First-principles data

hydrogen-covered (0001) face of 4H-SiC with bilayer-high surface steps, reaction CH3(g) + H* → CH4(g) (abstraction by a radical) at a surface C atom at a step's edge, 2.62 nm² surface cell by transition-state theory on ωB97M-V//r2SCAN+rVV10 (remark: r2SCAN+rVV10 missed its lab check on barriers) -> base-10 logarithm of the per-site rate (s⁻¹, per free site) of barrier crossing from the gas at 1 Torr and 1100 °C 2.1, base-10 logarithm of the per-site rate (s⁻¹, per free site) of barrier crossing from the gas at 1 Torr and 1350 °C 2.5, base-10 logarithm of the per-site rate (s⁻¹, per free site) of barrier crossing from the gas at 1 Torr and 1600 °C 2.8
Cl-terminated Si0.5Ge0.5(001)-(2×1), pseudomorphically strained to Si (−2.0%), reaction H(g) + Cl* → HCl(g) (abstraction by a radical) at a surface Si atom, 2.36 nm² surface cell by transition-state theory on HSE06-D3(BJ)//r2SCAN+rVV10 with a ωB97M-V cluster correction (remark: r2SCAN+rVV10 missed its lab check on barriers; one random arrangement of the alloy) -> base-10 logarithm of the per-site rate (s⁻¹, per free site) of barrier crossing from the gas at 1 Torr and 400 °C 1.9, base-10 logarithm of the per-site rate (s⁻¹, per free site) of barrier crossing from the gas at 1 Torr and 600 °C 2.9, base-10 logarithm of the per-site rate (s⁻¹, per free site) of barrier crossing from the gas at 1 Torr and 800 °C 3.5, base-10 logarithm of the per-site rate (s⁻¹, per free site) of barrier crossing from the gas at 1 Torr and 1000 °C 3.9
(111) surface of silicon with one H atop every top-layer Si atom, etch step (*Si)SiCl3 + Cl2(g) → *SiCl + SiCl4(g) (Cl2 breaking the last Si-Si back bond), 1.15 nm² surface cell by transition-state theory on HSE06-D3(BJ)//r2SCAN+rVV10 with a CCSD(T) cluster correction (remark: r2SCAN+rVV10 missed its lab check on barriers; a lower path may exist) -> log10 of the rate per empty site in s⁻¹ for gas-phase reactant at 1 Torr crossing the barrier at 25 °C -20.9, log10 of the rate per empty site in s⁻¹ for gas-phase reactant at 1 Torr crossing the barrier at 250 °C -10.9, log10 of the rate per empty site in s⁻¹ for gas-phase reactant at 1 Torr crossing the barrier at 600 °C -5.5, common logarithm of the elementary-step rate constant in s⁻¹ at 25 °C, referenced to the adsorbed state -15.0, common logarithm of the elementary-step rate constant in s⁻¹ at 250 °C, referenced to the adsorbed state -3.4, common logarithm of the elementary-step rate constant in s⁻¹ at 600 °C, referenced to the adsorbed state 2.8
amorphous SiO2 with a surface OH density of 4.1 nm⁻², etch step (*O)3SiCl + HF(g) → (*O)2SiClF + *OH (HF breaking the Si-O back bond), Si site with initial Si-O bond lengths of 1.61, 1.63 and 1.64 Å and Si-Cl of 2.01 Å, cleavage of the 1.64 Å bond, 1.45 nm² surface cell by transition-state theory on HSE06-D3(BJ)//r2SCAN+rVV10 with a ωB97M-V cluster correction (remark: r2SCAN+rVV10 missed its lab check on barriers; one patch of a glass that a learned potential made; one site of one small amorphous model; the surface is metastable, as it has a lower form) -> log10 reaction rate (s⁻¹ per free site, from gas, 1 Torr, 25 °C) -11.1, log10 reaction rate (s⁻¹ per free site, from gas, 1 Torr, 250 °C) -5.4, log10 reaction rate (s⁻¹ per free site, from gas, 1 Torr, 600 °C) -2.2, decadic logarithm of the barrier-crossing rate constant in s⁻¹ from the adsorbed state at 25 °C -11.1, decadic logarithm of the barrier-crossing rate constant in s⁻¹ from the adsorbed state at 250 °C -1.1, decadic logarithm of the barrier-crossing rate constant in s⁻¹ from the adsorbed state at 600 °C 4.2
otherwise H-saturated Ge(001)(2×1), reaction SiH4(g) → SiH3* + H* (dissociative adsorption) at the two atoms of one dimer (bare Ge and bare Ge), 2.56 nm² surface cell by transition-state theory on r2SCAN+rVV10 (remark: this method missed its lab check on barriers) -> base-10 logarithm of the per-site rate (s⁻¹, per free site) of barrier crossing from the gas at 1 Torr and 300 °C 1.1, base-10 logarithm of the per-site rate (s⁻¹, per free site) of barrier crossing from the gas at 1 Torr and 400 °C 1.4, base-10 logarithm of the per-site rate (s⁻¹, per free site) of barrier crossing from the gas at 1 Torr and 500 °C 1.7, log k (base 10, s⁻¹) referenced to the adsorbed state, T = 300 °C 7.9, log k (base 10, s⁻¹) referenced to the adsorbed state, T = 400 °C 8.5, log k (base 10, s⁻¹) referenced to the adsorbed state, T = 500 °C 9.0
α-AlF3(01-12) at its sixfold site, ligand transfer F* + SiCl4 → Cl* + SiFCl3, which hands Cl to a top Al atom (originally bonded to 6 F; already with 1 Cl in place of as many F), 1.92 nm² cell by transition-state theory on RPBE//r2SCAN+rVV10 (remark: r2SCAN+rVV10 missed its lab check on barriers; the products lie above the transition state) -> log10 of the rate per empty site in s⁻¹ for gas-phase reactant at 1 Torr crossing the barrier at 150 °C -29.4, log10 of the rate per empty site in s⁻¹ for gas-phase reactant at 1 Torr crossing the barrier at 250 °C -23.7, log10 of the rate per empty site in s⁻¹ for gas-phase reactant at 1 Torr crossing the barrier at 350 °C -19.7
H-covered In0.5Ga0.5P(001)-2×2, reaction InCH3(g) + H* → InH(CH3)* (insertion in a surface bond) at a surface P atom, one H atom per surface dimer, 1.28 nm² supercell by transition-state theory on r2SCAN+rVV10 (remark: not checked against measurements; one random arrangement of the alloy) -> base-10 logarithm of the per-site rate (s⁻¹, per free site) of barrier crossing from the gas at 1 Torr and 400 °C 3.3, base-10 logarithm of the per-site rate (s⁻¹, per free site) of barrier crossing from the gas at 1 Torr and 550 °C 3.2, base-10 logarithm of the per-site rate (s⁻¹, per free site) of barrier crossing from the gas at 1 Torr and 700 °C 3.1, log k (base 10, s⁻¹) referenced to the adsorbed state, T = 400 °C 7.5, log k (base 10, s⁻¹) referenced to the adsorbed state, T = 550 °C 8.4, log k (base 10, s⁻¹) referenced to the adsorbed state, T = 700 °C 9.0
β-Si3N4(0001) with 6.0 NH2 and 6.0 NH per nm², reaction N-Hf(NH2)(NMe2)2* + NH3 → N-Hf(NH2)2(NMe2)* + HNMe2 (co-reactant's ligand exchange; following N-H* + Hf(NMe2)4 → N-Hf(NMe2)3* + HNMe2 and then N-Hf(NMe2)3* + NH3 → N-Hf(NH2)(NMe2)2* + HNMe2; the grafted Hf is bonded to one NH and one NH2 of the surface), 1.50 nm² cell by transition-state theory on ωB97M-V//r2SCAN+rVV10 (remark: r2SCAN+rVV10 missed its lab check on barriers; the products lie above the transition state) -> base-10 logarithm of the per-site rate (s⁻¹, per free site) of barrier crossing from the gas at 1 Torr and 100 °C -2.1, base-10 logarithm of the per-site rate (s⁻¹, per free site) of barrier crossing from the gas at 1 Torr and 200 °C -1.2, base-10 logarithm of the per-site rate (s⁻¹, per free site) of barrier crossing from the gas at 1 Torr and 300 °C -0.6, base-10 logarithm of the per-site rate (s⁻¹, per free site) of barrier crossing from the gas at 1 Torr and 400 °C -0.1, log k (base 10, s⁻¹) referenced to the adsorbed state, T = 100 °C 2.4, log k (base 10, s⁻¹) referenced to the adsorbed state, T = 200 °C 4.7
amorphous InGaZnO4 with 6.9 OH/nm², reaction O-GaMe2* + H2O → O-GaMe(OH)* + CH4 (co-reactant's ligand exchange; following O-H* + GaMe3 → O-GaMe2* + CH4; the grafted Ga is bonded to two O of the surface), 1.16 nm² surface cell by transition-state theory on rev-vdW-DF2//r2SCAN+rVV10 (remark: r2SCAN+rVV10 missed its lab check on barriers; a lower path may exist; one patch of a glass that a learned potential made; other bonds change too; the barrier may be largely the molecule's release from another site) -> base-10 logarithm of the per-site rate (s⁻¹, per free site) of barrier crossing from the gas at 1 Torr and 100 °C -5.3, base-10 logarithm of the per-site rate (s⁻¹, per free site) of barrier crossing from the gas at 1 Torr and 200 °C -3.9, base-10 logarithm of the per-site rate (s⁻¹, per free site) of barrier crossing from the gas at 1 Torr and 300 °C -2.9, base-10 logarithm of the per-site rate (s⁻¹, per free site) of barrier crossing from the gas at 1 Torr and 400 °C -2.2, log k (base 10, s⁻¹) referenced to the adsorbed state, T = 100 °C -4.9, log k (base 10, s⁻¹) referenced to the adsorbed state, T = 200 °C -1.2
pristine mixed-dimer-terminated InP(001)-2×4, reaction H2O(g) → OH* + H* (dissociative adsorption; OH goes to the In atom and H to the P atom) at the two atoms of one dimer (bare In and bare P), 2.77 nm² surface cell by transition-state theory on r2SCAN+rVV10 (remark: this method missed its lab check on barriers) -> base-10 logarithm of the per-site rate (s⁻¹, per free site) of barrier crossing from the gas at 1 Torr and 400 °C 1.3, base-10 logarithm of the per-site rate (s⁻¹, per free site) of barrier crossing from the gas at 1 Torr and 550 °C 1.6, base-10 logarithm of the per-site rate (s⁻¹, per free site) of barrier crossing from the gas at 1 Torr and 700 °C 1.8, log k (base 10, s⁻¹) referenced to the adsorbed state, T = 400 °C 6.8, log k (base 10, s⁻¹) referenced to the adsorbed state, T = 550 °C 7.8, log k (base 10, s⁻¹) referenced to the adsorbed state, T = 700 °C 8.5